DFT results

r2SCAN+rVV10 run on OH-terminated amorphous SiO2 (4.1 OH nm⁻²), etch step (*O)3SiF + CH3F(g) → (*O)2SiF2 + *OCH3 (CH3F breaking the Si-O back bond), cleavage of the 1.63 Å bond of the Si initially coordinated by F at 1.58 Å and O at 1.60, 1.61 and 1.63 Å, cell area 1.45 nm² (remark: this method missed its lab check on barriers; one patch of a glass that a learned potential made; one site of one small amorphous model; the reference surface relaxed to a lower form; the surface is metastable, as it has a lower form) finished: activation barrier (from the adsorbed state) = 2.51 eV, transition-state energy (relative to the separated reactants) = 2.08 eV, reverse barrier = 3.54 eV, overall barrier (largest rise from any state to a later one) = 2.51 eV
r2SCAN with HSE06 band edges run on Si2CN4 (silicon carbodiimide nitride) (Aea2), nitrogen-site boron, 8b site, CN = 1 (C), d_avg = 1.21 Å (remark: the carriers may be the host's own; a charge may not be stable) finished: lowest stable charge = -2 e
a collision-limit estimate on r2SCAN-D4//PBE0-D3(BJ) run on the gas-phase reaction BMe2Cl → BMeCl + Me (remark: not checked against measurements) finished: log10 of an upper bound on the high-pressure rate constant in s⁻¹ (200 °C) = -25.8, log10 of an upper bound on the high-pressure rate constant in s⁻¹ (300 °C) = -18.0, log10 of an upper bound on the high-pressure rate constant in s⁻¹ (400 °C) = -12.5
rev-vdW-DF2//r2SCAN+rVV10 run on β-Si3N4(0001) with 6.0 OH and 6.0 NH per nm², reaction aniline → NHPh* + H* (by N-H scission, opening one of the surface's Si-N bonds), 1.50 nm² cell (remark: r2SCAN+rVV10 missed its lab check on barriers; the slab has a lower form) finished: activation barrier (from the adsorbed state) = 2.73 eV, transition-state energy (relative to the separated reactants) = 2.04 eV
r²SCAN run on IrAl (Pm-3m), free-standing 0.64 nm thick (110) film, 3 atomic layers finished: relaxed interlayer spacing (layers 1 and 2 from the top) = 2.109 Å, relaxed interlayer spacing (layers 2 and 3 from the top) = 2.109 Å
r2SCAN+rVV10 run on bare Si(100), with buckled dimers (p(2×2)), surface Si atom (bonded to H and 3 Si; 0.3 Å below the adsorbate-free surface's top heavy atom) beside reacted AsH3 (split into AsH2 (on Si) and H (on Si)), coverage 0.85 per nm² (remark: other products may be lower) finished: bond length Si-H = 1.49 Å, shortest bond length Si-Si = 2.35 Å, longest bond length Si-Si = 2.38 Å
r2SCAN-D4//ωB97X-D3(BJ) run on the gas-phase dissociative ionization e⁻ + HfH4 → HfH3 + H⁺ + 2 e⁻ (remark: not checked against measurements) finished: thermochemical threshold energy at 0 K = 16.87 eV
ωB97M-V without VV10//ωB97X-D3(BJ) run on gaseous MnO2Cl, name: chlorodioxomanganese (remark: not checked against measurements; a ground state's spin is unsure) finished: mean static electronic polarizability = 7.78 Å³
r2SCAN+rVV10 run on 2 ML of pseudomorphic Ag on Ru(0001) (remark: the added element's arrangement is assumed) finished: d-band centre of top-layer Ag relative to the Fermi level = -4.66 eV
r2SCAN + a Boltzmann size-effect model run on NbPd2 (Immm), (001) surface orientation, [100] transport direction, no grain boundaries, purely diffuse surface scattering (remark: not checked against measurements; its bulk resistivity comes from a calculation that missed its lab check) finished: square-wire resistivity at 295 K (5 nm wide) = 18.5 μΩ cm, square-wire resistivity at 295 K (10 nm wide) = 14.0 μΩ cm, square-wire resistivity at 295 K (20 nm wide) = 11.7 μΩ cm
r²SCAN run on amorphous InGaZnO4, O atom (bonded to 2 In, 1 Ga and 1 Zn; to 1 In, 1 Ga and 1 Zn without the defect; 3.30 Å from the defect) at interstitial H (charge -1; as a hydroxyl; nearest metals Ga at 2.2 Å, Zn at 2.4 Å, Ga at 2.4 Å, In at 2.9 Å and Ga at 3.0 Å) (remark: such values missed their lab check; a learned potential made the glass; metals trap two of the electrons, and in HSE06 such forms are almost never as stable as charge +1; includes a lasting rearrangement of the glass) finished: quadrupole coupling C_Q of ¹⁷O = 2.26 MHz, field-gradient asymmetry η = 0.87
harmonic transition-state theory on RPBE//rev-vdW-DF2 run on Cl-transfer step from adsorbed Al(CH3)3Cl to the Co(0001) surface, Al(CH3)3Cl* → Al(CH3)3* + Cl* (remark: a bond is so stretched that an adsorbate may be little more than its pieces; only an estimate, as no saddle converged; a reactant or product has no intact minimum) finished: log10 of the forward rate constant in s⁻¹ (200 °C) = 9.9, log10 of the forward rate constant in s⁻¹ (300 °C) = 10.3, log10 of the forward rate constant in s⁻¹ (400 °C) = 10.5
optB88-vdW//rev-vdW-DF2 run on Mo(CH2CHCH2)(CO)2(a) → Mo(CH2CHCH2)(CO)(a) + CO(a) on the molybdenum (321) surface (remark: the same calculation in rev-vdW-DF2 missed its lab check; the saddle has no imaginary mode on a rigid slab) finished: activation barrier from the adsorbed reactant = 0.57 eV
r²SCAN run on amorphous InGaZnO_x (In/Ga/Zn molar ratio 4/2/3), O atom (bonded to 2 In and 2 Zn; 2.46 Å from the defect) at an O vacancy (charge 0; the missing O was bonded to 3 In and 1 Zn; nearest metals In at 1.7 Å, In at 2.1 Å, Zn at 2.4 Å, In at 2.7 Å and Zn at 3.1 Å) (remark: such values missed their lab check; a learned potential made the glass; it may ionize in a larger cell) finished: quadrupole coupling C_Q of ¹⁷O = 3.82 MHz, field-gradient asymmetry η = 0.48
GGA-PBEsol run on Ta_3/TiN(111)-Ti (clean surface, Ti-terminated), most stable configuration found, no reaction with the surface (remark: the same calculation in r2SCAN+rVV10 missed its lab check; includes a change of the slab's own moment; the slab's magnetism may be an artefact) finished: binding energy per atom against isolated adatoms (positive if bound) = 1.06 eV, energy per atom relative to the bulk metal = 1.25 eV, binding energy per atom against free atoms (positive if bound) = 7.68 eV
r²SCAN run on interstitial C at the Σ5 (310)[001] symmetric tilt grain boundary in θ-CuAl2, one solute atom per 0.91 nm² (remark: not checked against measurements) finished: Rice-Wang change in the work of separation per solute atom (negative if embrittling) (solute at its most stable site on either fracture surface) = -0.35 eV, change in the work of separation per area (solute at its most stable site on either fracture surface) = -0.06 J/m², free-surface segregation energy from an interstitial site in bulk CuAl2 (negative if bound) (solute at its most stable site on either fracture surface) = -0.64 eV
HSE06 on r2SCAN geometries run on amorphous InGaZnO_x (In/Ga/Zn molar ratio 1/2/1), O atom (bonded to 2 Ga and 1 Zn at 1.87 to 2.03 Å), quenched structure 3, no defects (remark: such values missed their lab check; a learned potential made the glass) finished: quadrupole coupling C_Q of ¹⁷O = 4.83 MHz
r2SCAN+rVV10//rev-vdW-DF2 run on surface step Pt(CH3)* + H* → Pt* + CH4* on a Pt(111) surface (remark: the same calculation in rev-vdW-DF2 missed its lab check; the saddle is only one stage's, and another may be higher; DFT didn't follow the whole path) finished: activation barrier from the separately adsorbed reactants = 0.62 eV
PBEsol on HSE06 geometries run on beta-gallium sesquioxide, oxygen-site nitrogen, charge 0, spin 1/2, on the O site with 3 Ga at a mean 1.87 Å, about Cs symmetry, nucleus: Ga with 4 O at 1.83 to 1.86 Å, 3.39 Å from the atom with the most spin, mean of 2 alike finished: net spin on the atom (in its Voronoi cell) = -0.001 electrons
PBEsol ΔSCF on r2SCAN+rVV10 geometries run on CoSi2(111) without adsorbates, its outer trilayer consisting of one Co plane between two Si planes, C atom (bonded to 3 F and C; 2.7 Å above the adsorbate-free surface's top heavy atom) of intact adsorbed hexafluoroacetylacetone (enol), 0.91 nm⁻² coverage (remark: its lab check passed, but had no case like this) finished: core-level C 1s binding energy (from the Fermi level, calibrated to one measured line) = 291.25 eV
RPBE//r2SCAN+rVV10 run on hydroxylated monoclinic-phase HfO2 (-111), OH site density 2.3 per nm² terminal plus 2.3 per nm² bridging, reaction O-H* + SiH3(NSi2H6) → O-SiH3* + disilazane (first ligand exchange), slab model with a 1.31 nm² lateral cell (remark: r2SCAN+rVV10 missed its lab check on barriers; other bonds change too) finished: transition-state energy (relative to the separated reactants) = 0.77 eV, reverse barrier (from the adsorbed products) = 0.40 eV, overall barrier (largest rise from any state to a later one, desorption included) = 0.77 eV
HSE run on NbNiTe5 (Cmcm), relaxed using the r2SCAN functional, a the shortest axis and c the longest (remark: without dispersion, so weakly bound layers or chains may lie too far apart) finished: mean Fermi velocity = 7.79 ×10⁵ m/s
ωB97M-V//ωB97X-D3(BJ) run on unimolecular decomposition GeHF2Cl⁻ → F⁻ + GeHFCl in vacuum (remark: not checked against measurements) finished: dissociation energy at 0 K = 3.03 eV
B3LYP-D4/C-PCM run on second transition state in the aqueous cleavage of the Si-N bond of Si(OH)3-NHSiH3 (a cluster model of silicon nitride) by OH⁻ with N(CH3)4⁺, 3 further explicit waters, etchant at 1 mol/L, its parts already together, associative path; at this point: H transfer finished: Si-N distance (bond to the leaving group) = 1.932 Å, magnitude of the imaginary frequency = 1075 cm-1